{"formula": "RaWF6", "sg": "R-3m", "case": "(11-20) surface, 7.6 Å film", "xc": "N12", "work function [eV]": 3.92}
{"formula": "Ni3Sn2Sb", "sg": "Cmcm, #63", "case": "(100) surface, thickness t = 17.7 Å", "xc": "DFT-PBEsol", "work function [eV]": 4.60}
{"formula": "MoRh3Al2", "sg": "P4/mmm, #123", "case": "(110) surface, thickness t = 8.1 Å", "xc": "hybrid DFT (HSE06)", "work function [eV]": 4.65}
{"formula": "MnPt3Cu", "sg": "Cmcm", "case": "(010) surface, 9.2 Å film", "xc": "hybrid DFT (HSE06)", "remark": "not the ground state", "work function [eV]": 5.64}
{"formula": "MnIr5", "case": "(010) film, ≈11-Å-thick layer", "xc": "DFT (LDA)", "work function [eV]": 5.70}
{"formula": "RuNi5", "sg": "Pmmn, #59", "case": "(010) surface, thickness t = 3.7 Å", "xc": "DFT-PBEsol", "work function [eV]": 4.76}
{"formula": "Mg5In", "sg": "R32", "case": "(10-10) surface, 9.5 Å film", "xc": "r2SCAN+SOC", "work function [eV]": 3.58}
{"formula": "In3Cu2Co2Sb3", "sg": "P3m1, #156", "case": "(11-20) surface, thickness t = 6.2 Å", "xc": "DFT (r2SCAN)", "work function [eV]": 4.20}
{"formula": "TaNb2VN4", "sg": "P-6m2, #187", "case": "(11-20) surface, thickness t = 7.2 Å", "xc": "DFT (r2SCAN)", "remark": "doubtful", "work function [eV]": 4.12}
{"formula": "YAuCuSi2", "sg": "I-4m2, #119", "case": "(100) surface, thickness t = 8.1 Å", "xc": "DFT-PBEsol", "work function [eV]": 4.16}
{"formula": "BaMgAg", "sg": "Pnma, #62", "case": "(001) surface, thickness t = 13.5 Å", "xc": "rev-vdW-DF2", "work function [eV]": 2.42}
{"formula": "DyTiGe", "case": "(001) film, approx. thickness 8 Å, Er instead of the outermost Dy", "xc": "DFT (r2SCAN)", "remark": "doubtful", "work function [eV]": 2.71}
{"formula": "BaIrIn2", "sg": "Cmcm, #63", "case": "(110) surface, thickness t = 4.1 Å", "xc": "DFT-PBEsol", "remark": "doubtful", "work function [eV]": 3.37}
{"formula": "Y2FeC2", "sg": "C2/m, #12", "case": "(001) surface, thickness t = 11.3 Å", "xc": "hybrid DFT (HSE06)", "remark": "doubtful", "work function [eV]": 2.21}
{"formula": "GaGeSb", "sg": "R-3m, #166", "case": "(10-11) surface, thickness t = 14.5 Å", "xc": "DFT (r2SCAN)", "work function [eV]": 4.61}
{"formula": "CaScTaIr2", "case": "(100) film, ≈9-Å-thick layer", "xc": "DFT-PBEsol", "work function [eV]": 3.55}